DFT results

formula  space group  case  functional  remark  net moment [μB/atom]
CrAsS2  C2/m  on the lattice of CrSbS2  r²SCAN  -  0.00
FePt2Co6  C2/m  -  GGA-PBEsol  -  1.48
Nb₂Fe₃Co  R3̄m  -  MS-PBEl  -  0.83
C₁₄H₈Fe₂N₆O₄S₄  P1̄  P = 4 GPa  rVV10  -  0.05
Ru₆Cd₅P  Immm  P = 20 GPa  r²SCAN  -  0.32
CaMnWO₆  P312  -  WC  -  0.33
C₁₄H₈CuN₆O₂  P1̄  P = 3 GPa  r²SCAN+D3(BJ)  -  0.03
HfCrCN  P3m1  -  r²SCAN  not the ground state  0.26
NaLi₂MoO₄  I4̄2m  with the lattice vectors of NaLi₂CrO₄  MN15-L  -  0.12
MnNiSe₂O₈  P3̄m1  -  HSE  not the ground state  0.58
CmPt₂  Fd3̄m  under uniaxial strain of -1% in the [111] direction  GGA-PBEsol  -  2.31
FePt₂Ni  P4/mmm  biaxial ε∥ = +1.5%, (001) plane  HISS  -  1.44